Relaxed structures from a DFT study of these cases:
- Zn in place of one Si atom in the top plane of the Ni/Si-terminated NiSi(010) surface; axes b < a < c
- Zn in place of one Si atom 1.6 Å below the Ni/Si-terminated NiSi(010) surface; axes b < a < c
- Zn in place of one Si atom 3.3 Å below the Ni/Si-terminated NiSi(010) surface; axes b < a < c
- Zn in place of one Si atom 5.0 Å below the Ni/Si-terminated NiSi(010) surface; axes b < a < c

They can include metastable forms, forms that only their symmetry keeps from distorting, and reference structures, such as a clean host or a free molecule. Many lattices were held, and may come from another functional. Learned potentials proposed many of the starting structures, and made any amorphous part.

A slab (28 Ni, 27 Si and 1 Zn atoms), relaxed in rev-vdW-DF2 with the first 16 atoms held:
56
Lattice="7.6088 0 0 -0.6272 7.5829 0 0 0 23.6" pbc="T T F"
Ni 6.301 1.15 5.5
Ni 0.941 2.583 5.5
Si 3.208 2.787 5.5
Si 6.317 3.427 5.5
Ni 2.183 4.942 5.5
Ni 4.431 6.374 5.5
Si 6.699 6.578 5.5
Si 2.199 7.218 5.5
Si 4.782 0.365 7.181
Si 0.283 1.005 7.181
Ni 2.55 1.209 7.181
Ni 4.799 2.641 7.181
Si 0.664 4.156 7.181
Si 3.774 4.796 7.181
Ni 6.041 5 7.181
Ni 0.681 6.433 7.181
Si 3.193 2.791 8.833
Si 6.32 3.414 8.834
Si 6.687 6.585 8.835
Si 2.205 7.205 8.835
Ni 6.291 1.141 8.865
Ni 0.928 2.572 8.872
Ni 2.171 4.932 8.876
Ni 4.424 6.364 8.866
Si 4.77 0.368 10.52
Si 0.279 0.98 10.527
Ni 2.552 1.208 10.51
Ni 4.797 2.642 10.51
Si 0.635 4.158 10.521
Si 3.79 4.772 10.513
Ni 6.048 5 10.515
Ni 0.677 6.44 10.515
Ni 2.182 4.926 12.13
Ni 6.286 1.137 12.188
Ni 0.922 2.568 12.169
Si 3.188 2.789 12.192
Si 6.311 3.406 12.196
Ni 4.426 6.371 12.175
Si 6.687 6.588 12.206
Si 2.216 7.209 12.18
Ni 2.543 1.196 13.839
Ni 4.77 2.647 13.846
Si 0.641 4.18 13.836
Ni 6.032 4.989 13.805
Ni 0.719 6.44 13.779
Si 4.772 0.368 13.888
Si 0.277 0.953 13.891
Si 3.766 4.806 13.851
Ni 6.253 1.166 15.392
Ni 0.891 2.562 15.374
Ni 2.129 4.916 15.382
Ni 4.337 6.358 15.421
Si 3.145 2.866 15.466
Si 6.362 3.447 15.482
Si 2.218 7.173 15.484
Zn 6.758 6.549 15.691

A slab (28 Ni, 27 Si and 1 Zn atoms), relaxed in rev-vdW-DF2 with the first 16 atoms held:
56
Lattice="7.6088 0 0 -0.6272 7.5829 0 0 0 23.6" pbc="T T F"
Ni 6.301 1.15 5.5
Ni 0.941 2.583 5.5
Si 3.208 2.787 5.5
Si 6.317 3.427 5.5
Ni 2.183 4.942 5.5
Ni 4.431 6.374 5.5
Si 6.699 6.578 5.5
Si 2.199 7.218 5.5
Si 4.782 0.365 7.181
Si 0.283 1.005 7.181
Ni 2.55 1.209 7.181
Ni 4.799 2.641 7.181
Si 0.664 4.156 7.181
Si 3.774 4.796 7.181
Ni 6.041 5 7.181
Ni 0.681 6.433 7.181
Si 3.196 2.785 8.832
Si 6.325 3.407 8.827
Si 6.694 6.584 8.84
Si 2.201 7.207 8.838
Ni 6.291 1.138 8.881
Ni 0.936 2.572 8.863
Ni 2.167 4.933 8.859
Ni 4.422 6.366 8.885
Si 4.75 0.372 10.537
Si 0.321 0.989 10.502
Ni 2.565 1.215 10.52
Ni 4.789 2.648 10.521
Si 0.639 4.168 10.515
Si 3.763 4.736 10.493
Ni 6.052 4.989 10.487
Ni 0.688 6.448 10.533
Ni 6.33 1.184 12.075
Ni 4.416 6.279 12.051
Ni 0.933 2.602 12.17
Si 3.197 2.757 12.245
Si 6.304 3.44 12.201
Ni 2.163 4.932 12.169
Si 6.662 6.615 12.188
Si 2.223 7.217 12.235
Si 3.777 4.838 13.844
Ni 6.03 5.044 13.841
Zn 4.884 0.31 13.852
Si 0.199 1.068 13.876
Ni 2.485 1.192 13.903
Ni 4.793 2.711 13.877
Si 0.628 4.196 13.858
Ni 0.636 6.471 13.886
Ni 0.881 2.624 15.419
Si 3.152 2.848 15.447
Ni 2.15 4.906 15.398
Si 2.354 7.152 15.419
Ni 6.304 1.21 15.54
Si 6.344 3.486 15.538
Si 6.602 6.712 15.485
Ni 4.416 6.189 15.567

A slab (28 Ni, 27 Si and 1 Zn atoms), relaxed in rev-vdW-DF2 with the first 16 atoms held:
56
Lattice="7.6088 0 0 -0.6272 7.5829 0 0 0 23.6" pbc="T T F"
Ni 6.301 1.15 5.5
Ni 0.941 2.583 5.5
Si 3.208 2.787 5.5
Si 6.317 3.427 5.5
Ni 2.183 4.942 5.5
Ni 4.431 6.374 5.5
Si 6.699 6.578 5.5
Si 2.199 7.218 5.5
Si 4.782 0.365 7.181
Si 0.283 1.005 7.181
Ni 2.55 1.209 7.181
Ni 4.799 2.641 7.181
Si 0.664 4.156 7.181
Si 3.774 4.796 7.181
Ni 6.041 5 7.181
Ni 0.681 6.433 7.181
Ni 6.295 1.135 8.849
Si 3.194 2.795 8.846
Si 6.351 3.42 8.814
Si 6.678 6.586 8.829
Si 2.202 7.192 8.823
Ni 0.932 2.578 8.877
Ni 2.17 4.931 8.874
Ni 4.415 6.358 8.886
Ni 2.53 1.18 10.449
Ni 4.866 2.665 10.42
Si 4.731 0.4 10.512
Si 0.27 0.984 10.52
Si 3.776 4.748 10.548
Ni 6.05 5.004 10.506
Ni 0.655 6.439 10.51
Si 0.664 4.16 10.554
Ni 6.258 1.141 12.166
Ni 0.856 2.557 12.168
Zn 3.241 2.726 12.235
Si 6.264 3.413 12.2
Ni 2.166 5.016 12.169
Ni 4.403 6.396 12.168
Si 6.667 6.575 12.196
Si 2.165 7.284 12.208
Si 0.669 4.154 13.815
Si 3.784 4.79 13.837
Si 4.779 0.411 13.9
Si 0.263 1 13.866
Ni 6.059 4.999 13.867
Ni 0.638 6.427 13.855
Ni 2.522 1.142 13.967
Ni 4.897 2.672 14.006
Ni 0.919 2.566 15.399
Si 3.155 2.866 15.423
Ni 2.141 4.901 15.39
Ni 4.41 6.342 15.396
Ni 6.315 1.115 15.466
Si 6.666 6.63 15.519
Si 2.268 7.13 15.506
Si 6.446 3.43 15.552

A slab (28 Ni, 27 Si and 1 Zn atoms), relaxed in rev-vdW-DF2 with the first 16 atoms held:
56
Lattice="7.6088 0 0 -0.6272 7.5829 0 0 0 23.6" pbc="T T F"
Ni 6.301 1.15 5.5
Ni 0.941 2.583 5.5
Si 3.208 2.787 5.5
Si 6.317 3.427 5.5
Ni 2.183 4.942 5.5
Ni 4.431 6.374 5.5
Si 6.699 6.578 5.5
Si 2.199 7.218 5.5
Si 4.782 0.365 7.181
Si 0.283 1.005 7.181
Ni 2.55 1.209 7.181
Ni 4.799 2.641 7.181
Si 0.664 4.156 7.181
Si 3.774 4.796 7.181
Ni 6.041 5 7.181
Ni 0.681 6.433 7.181
Ni 0.923 2.515 8.792
Si 3.171 2.812 8.831
Ni 2.196 4.962 8.811
Si 2.198 7.225 8.843
Ni 6.285 1.142 8.871
Si 6.337 3.423 8.857
Ni 4.422 6.388 8.873
Si 6.691 6.565 8.866
Si 4.766 0.39 10.53
Si 0.286 1.041 10.533
Ni 2.56 1.242 10.528
Ni 4.77 2.67 10.529
Zn 0.687 4.143 10.548
Si 3.705 4.806 10.534
Ni 5.965 5.004 10.522
Ni 0.682 6.529 10.525
Ni 6.285 1.142 12.193
Si 3.169 2.807 12.231
Si 6.332 3.424 12.194
Ni 4.424 6.396 12.184
Si 6.689 6.565 12.174
Si 2.196 7.236 12.214
Ni 0.923 2.495 12.293
Ni 2.211 4.972 12.266
Si 4.785 0.373 13.891
Si 0.274 0.967 13.91
Ni 2.56 1.186 13.91
Ni 4.795 2.651 13.867
Si 0.654 4.17 13.855
Si 3.804 4.813 13.895
Ni 6.049 5.004 13.875
Ni 0.658 6.44 13.867
Ni 6.271 1.125 15.448
Ni 0.917 2.564 15.397
Ni 2.155 4.918 15.409
Ni 4.414 6.358 15.449
Si 3.165 2.863 15.488
Si 6.395 3.396 15.494
Si 6.667 6.637 15.539
Si 2.273 7.171 15.514
